Within PET-OMat-S (machine-learned potential), RbGdTe2 (R-3m) is found to have a minimum optical phonon frequency ω_min at the Γ point (imaginary modes negative) of 58.70 cm⁻¹.

Within SevenNet-l3i5 (machine-learned potential), Cu2Sc3AlO8 (R-3m) is found to have a minimum optical phonon frequency ω_min at the Γ point (imaginary modes negative) of -52.20 cm⁻¹.

Mn3Si (Pm-3m) was studied in PET-OMat-S (machine-learned potential), where its minimum optical phonon frequency ω_min at the Γ point (imaginary modes negative) equals 239.6 cm⁻¹.

W3Ta2TiAl2 (Pm) was studied in EAM (force field), where its minimum optical phonon frequency ω_min at the Γ point (imaginary modes negative) equals 79.58 cm⁻¹.

TiRuIr2 (P4/mmm) was studied in DFT (PBEsol), where its minimum optical phonon frequency ω_min at the Γ point (imaginary modes negative) equals 121.4 cm⁻¹.

YTeF (P63/mmc) was studied in SevenNet-0 (machine-learned potential), where its minimum optical phonon frequency ω_min at the Γ point (imaginary modes negative) equals -63.77 cm⁻¹.

4H-GeC (P63mc) was studied in DFT (PBEsol), where its minimum optical phonon frequency ω_min at the Γ point (imaginary modes negative) equals 117.1 cm⁻¹, its ⟨ε_∞⟩ equals 8.014, its direction-averaged n(0) equals 2.831 and its linear birefringence (e-ray index minus o-ray index) equals 0.041.

Co2Hf3Ge4 (C2/m) was studied in DFT (PBEsol), where its minimum optical phonon frequency ω_min at the Γ point (imaginary modes negative) equals 54.70 cm⁻¹.

Within DFT (r2SCAN), Sr2UCdO6 (Fm-3m) is found to have a minimum optical phonon frequency ω_min at the Γ point (imaginary modes negative) of -204.3 cm⁻¹.

Within DFT (PBEsol), Ga2AlPAs2 (Imm2) is found to have a minimum optical phonon frequency ω_min at the Γ point (imaginary modes negative) of 71.39 cm⁻¹.

Within SevenNet-0 (machine-learned potential), NiAuIn (Imma) (remark: doubtful: it relaxed to a cell whose proportions differ from the given one's by over 8%) is found to have a minimum optical phonon frequency ω_min at the Γ point (imaginary modes negative) of 12.61 cm⁻¹.

γ-TiAl (P4/mmm) (+1.5% uniaxial strain along [110]) was studied in DFT (LDA), where its minimum optical phonon frequency ω_min at the Γ point (imaginary modes negative) equals 266.0 cm⁻¹.